Calculated properties

Q: What does RPBE//r2SCAN+rVV10 give for Rh(111) + 4.0 O/nm² (adsorbed on the bare surface) (surface unit cell of 0.75 nm²) (remark: r2SCAN+rVV10 missed its lab check on level shifts; r2SCAN+rVV10's magnetism here may be an artefact)?
A: The work function (WF) is 5.42 eV and the work function shift with respect to the unmodified surface is 0.43 eV.

Task: estimate the RPBE on rescaled r2SCAN geometries result for a free-standing [001] NW (diameter 0.45 nm) of orthorhombic TiSi2 in Cmcm, no. 63 (wire stoichiometry TiSi3, 4 atoms in the 1D unit cell) (remark: this method missed its lab check on elements' work functions; partly reconstructed from the ideal cut).
Answer: WF 4.07 eV

Task: estimate the rev-vdW-DF2//r2SCAN+rVV10 result for Ir(100) + 27.2 O/nm² (adsorbed on the bare surface) (surface unit cell of 1.18 nm²) (remark: a rebuilt layer, which a real surface needn't reach; r2SCAN+rVV10 missed its lab check on level shifts).
Answer: work function (WF) 5.80 eV and work function shift with respect to the unmodified surface 0.00 eV

Q: What does PBEsol give for a free-standing [100] NW (diameter 1 nm) of cubic Co in Fm-3m, no. 225 (26 atoms/cell) (remark: this method missed its lab check on elements' work functions)?
A: The WF is 4.37 eV.

Q: What does r2SCAN give for a free-standing [110] NW (diameter 1.07 nm) of cubic ZrN in Fm-3m, no. 225 (wire stoichiometry Zr12N12, 24 atoms in the 1D unit cell) (remark: this method missed its lab check on elements' work functions; magnetic here, unlike the bulk, perhaps spuriously)?
A: The WF is 3.70 eV.

Task: estimate the PBEsol result for a free-standing [110] NW (diameter 0.99 nm) of cubic Ni in Fm-3m, no. 225 (18 atoms/cell) (remark: this method missed its lab check on elements' work functions).
Answer: WF 4.86 eV